DFT results

With WC, we obtain for LiAuTa₂O₆ (space group R3) (using the LiAgTa₂O₆ cell parameters) a directionally averaged hole effective mass (harmonic mean) of 1.420 mₑ.
Calculations on La₂GaAlO₆ (space group P4/mmm) with PET-OMat-S (machine-learned potential) yield a lowest ω_opt(Γ) (< 0 if imaginary) of 65.61 cm-1.
With LDA, we obtain for Li₅PS₄Cl₂ (space group Amm2) (+0.75% strain applied along the [010] axis) an atomic volume of 17.4 Å³/atom.
Calculations on CSi₇ (space group Cm) ((001) biaxial strain, ε = +0.75%) with PBE yield a calculated band gap of 0.00 eV.
Calculations on Rb₂FBr (space group P4/mbm) (+1% [100] uniaxial strain, lateral dimensions fixed) with PBE yield an avg. NN distance rNN of 2.968 Å, a shortest center-to-vertex distance in the F coordination polyhedron of 2.754 Å and a longest F–neighbour distance in the first coordination sphere of 2.754 Å.
Calculations on Ti₂SnSiO₈ (space group Pmmm) with rigid-ion Morse (force field) (remark: without LO-TO splitting) yield a highest optical phonon frequency at Γ of 943 cm-1.
Calculations on CaHf2O5 (space group Cmcm) with SevenNet-l3i5 (machine-learned potential) yield an enthalpy of formation of -3.44 eV atom⁻¹.
With r2SCAN, we obtain for T1-phase sodium metaniobate an enthalpy of formation of -2.79 eV atom⁻¹. Experiment gives NaNbO3 (Pbcm) a formation enthalpy of -2.7277 eV/atom (298 K).
Calculations on FePtB2 (space group I-4m2) with PBEsol yield a density of states N(E) averaged over approximately EF ± 0.2 eV of 0.621 states/eV per atom, a spin polarization near the Fermi level of -71.53 % and a maximum site-projected spin moment of 0.801 Bohr magnetons.
With PBEsol, we obtain for Cd3ZnS2Se2 (space group R3m) an atomic volume of 25.0 Å³/atom.
Calculations on lead(II) hydride (PbH₂) (space group P4₂/mnm) (at p = 16 GPa) with LDA yield a density of states N(E) averaged over approximately EF ± 0.2 eV of 0.131 states/eV per atom.
Calculations on WTa₃Se₅Te₃ (space group P3m1) with r2SCAN yield a calculated band gap of 0.00 eV.
With PET-OMat-S (machine-learned potential), we obtain for Cu₇Co (space group Pmmm) (remark: without LO-TO splitting) a highest optical phonon frequency at Γ of 253 cm-1.
Calculations on GaSbSeTe₂ (space group R3m) with PBE+D3(BJ) yield an atomic volume of 27.0 Å³/atom.
Calculations on Cu₂ScGaO₄ (space group P3̄m1) with SevenNet-l3i5 (machine-learned potential) (remark: without LO-TO splitting) yield a highest optical phonon frequency at Γ of 730 cm-1.
Calculations on InGa₂AlO₆ (space group R3) ((0001) biaxial strain, ε = +1.2%) with PBEsol yield an electron effective mass m* of 0.23 mₑ.